Crystal, Space group, System, Functional, Remark, Result
rhombohedral Y2MnZrS6, R3, -, r2SCAN, -, largest on-site spin moment 4.409 μ_B
Li2CaAg2As2, R-3m, "(10-11) surface, 11.2 Å film", GAM, doubtful: the gap is so narrow that the bands may be crossed or inverted, calculated minimum direct energy gap 0.077 eV
(0001) hexagonal WNi3 surface, P63/mmc, d_slab = 4.2 Å, PBEsol, -, E_vac − EF 5.2 eV
trigonal ordered Cd0.25Zn0.75Se0.5Te0.5, P3m1, -, HSE06, -, calculated bandgap energy 0.9 eV
trigonal Fe5Sn, P-3m1, -, PET-OMat-S (machine-learned potential), -, frequency of the lowest Γ-point optical mode (negative values denote imaginary frequencies) 134.4 cm⁻¹
TiV2Mn, Immm, "(100) surface, 4.4 Å film", PBEsol, doubtful, average nearest-neighbor distance 2.443 Å; height difference between the highest and lowest nuclei in the film 2.904 Å; shortest interatomic distance d_min 2.383 Å
Ni3C, P6322, "(11-20) surface, 9.0 Å film", PBEsol, -, E_vac − EF 4.7 eV
cubic Cu7Ge, Fm-3m, "neutral Cu monovacancy (next to 12 Cu), in the germanium-rich limit, using a cell of 32 atoms", r2SCAN+SOC, -, formation enthalpy 0.9 eV
trigonal Sn3PtS3Se5, P3m1, "Zr substituting for Pt, 1 of 4 replaced", HSE06, -, calculated largest eigenvalue gap in the neighborhood of the Fermi level 1.209 eV; calculated occupied-unoccupied gap 1.209 eV
orthorhombic Cs2Sb, Pnma, "neutral Cs monovacancy (11-fold site), in the cesium-rich limit, using a cell of 48 atoms", HSE06, doubtful: it includes the strain energy of another functional's geometry, formation enthalpy 0.9 eV
LiAlCu6, P4/mmm, -, SevenNet-l3i5 (machine-learned potential), -, volume 12 Å^3/atom
orthorhombic TaIr, Pmma, "Mo substituting for Ta (site 2 of 2), 1 of 12 replaced", HISS, -, electronic density of states near the Fermi level (within about 0.4 eV) 0.543 states/eV per atom
monoclinic ordered Zr0.25Ti0.75SSe, Cm, -, r2SCAN+D3(BJ)-ATM, doubtful: it includes the strain energy of another functional's geometry, formation energy per atom -1.5 eV atom⁻¹
orthorhombic ScMoB2, Amm2, -, vdW-DF3-opt1, -, electronic density of states near the Fermi level (within about 0.4 eV) 0.397 states/eV per atom
CoFe, P-6m2, "Ni substituting for Fe, 1 in 18", PET-OMat-S (machine-learned potential), -, energy of substitution -0.4 eV
(11-20) rhombohedral Pt2AgCu4 surface, R3m, d_slab = 6.7 Å, BEEF-vdW, doubtful: it includes the strain energy of another functional's geometry, specific surface energy 1.5 J/m^2
tetragonal ordered Mg0.5Zn0.5Ag, P4/mmm, -, SG4, -, electronic density of states near the Fermi level (within about 0.4 eV) 0.254 states/eV per atom
tetragonal YMnPt6, P4/mmm, "Fe substituting for Pt (next to 8 Pt and 4 Y), 1 of 24 replaced", PET-OMat-S (machine-learned potential), -, energy of substitution 1.4 eV
(100) tetragonal LaNiGe surface, P4/nmm, d_slab = 8.4 Å, BLYP, -, electronic density of states near the Fermi level (within about 0.2 eV) 0.858 states/eV per atom
TaMoSSe3, P3m1, "As substituting for S (next to 3 Mo), 1 in 6", r2SCAN+D3(BJ), -, unit-cell edge length a 3.356 Å; length of lattice vector c 25.43 Å; average distance from the impurity site to the 3 nearest atoms 2.534 Å; change in average atomic volume 0.222 %
orthorhombic SrTiSi2O7, Cmcm, "Sn substituting for Si, 1 of 8 replaced", WC, -, calculated largest eigenvalue gap in the neighborhood of the Fermi level 3.066 eV; calculated occupied-unoccupied gap 3.066 eV
orthorhombic ZrRhAs, Pnma, -, MACE-MPA-0 (machine-learned potential), -, volume 17 Å^3/atom
cubic Nb3Au, Pm-3n, "Zr substituting for Au, dopant: Zr, 25%", revTPSS, -, electronic density of states near the Fermi level (within about 0.4 eV) 1.077 states/eV per atom
ScPtPd6, P4/mmm, "neutral Pd-on-Pt antisite, 32-atom cell, from the pure elements", PBEsol, -, formation enthalpy 0.0 eV
(110) tetragonal TiNb surface, P4/mmm, d_slab = 12.1 Å, r2SCAN, -, electronic density of states near the Fermi level (within about 0.2 eV) 1.462 states/eV per atom
monoclinic cuprous telluride, C2/m, "neutral Te monovacancy, 24-atom supercell", HSEsol, -, electronic density of states near the Fermi level (within about 0.4 eV) 0.197 states/eV per atom
AuAl, Pnma, "(010) surface, 5.3 Å film", r2SCAN, -, average nearest-neighbor distance 2.524 Å; height difference between the highest and lowest nuclei in the film 3.311 Å; shortest interatomic distance d_min 2.509 Å
tetragonal TiRu5Al4, P4/mmm, "neutral Al monovacancy (site 2 of 2), 40-atom supercell", HSE06, -, electronic density of states near the Fermi level (within about 0.4 eV) 0.567 states/eV per atom
Sc3Ir2Co, P-3m1, "(10-10) surface, 3.9 Å film", r2SCAN, -, electronic density of states near the Fermi level (within about 0.2 eV) 0.745 states/eV per atom; spin polarization near the Fermi level -14.69 %; largest on-site spin moment 1.745 μ_B
(0001) trigonal Co2GaGe2 surface, P-3m1, d_slab = 9.4 Å, PBEsol, -, E_vac − EF 4.7 eV
trigonal ordered Cs0.5Na2.5Bi, P3m1, "neutral antisite Na on the Bi sublattice (11-fold site), 32-site supercell, all Δμ = 0 relative to the elemental phases", AM05, doubtful: it includes the strain energy of another functional's geometry, formation enthalpy 2.0 eV
hexagonal Bi2Ge3O9, P63/m, "In substituting for Ge, 1 of 6 replaced", r2SCAN, -, length of lattice vector c 10.13 Å; average distance from the impurity site to the 4 nearest atoms 2.077 Å; change in average atomic volume -0.304 %